Simulation summary

- Ti (#194), He–vacancy complex, nearest neighbors of He: 3 Ti: r2SCAN closest He-Ti contact 1.98 angstrom, off-centre distance of helium from the closest ideal titanium site (vacated) 0.92 angstrom